DFT results

- SrSnS3 (Cmcm): HSE12+SOC conduction-band effective mass 0.20 m_0
- PtBr2I2 (Cmmm, orthorhombic): r2SCAN+D3(BJ) (remark: doubtful) conduction-band effective mass 0.28 m_0
- NaLiBeGeSe4 (I-4), -0.5% uniaxial strain along [001]: DFT (PBEsol) conduction-band effective mass 0.65 m_0
- KLiCrO4 (I-4), -1% biaxial strain in the (001) plane: r2SCAN+rVV10 conduction-band effective mass 4.45 m_0
- KNaSr2Cl6 (R3, rhombohedral): r2SCAN meta-GGA conduction-band effective mass 0.45 m_0
- Cd3STe2 (Imm2, orthorhombic), -3% (001) biaxial strain: SOGGA conduction-band effective mass 0.07 m_0
- chalcopyrite AgGaTe2, uniaxially strained by +0.5% along [110]: r2SCAN meta-GGA conduction-band effective mass 0.08 m_0
- In4B3P7 (Imm2): DFT (PBEsol) (remark: doubtful) conduction-band effective mass 0.30 m_0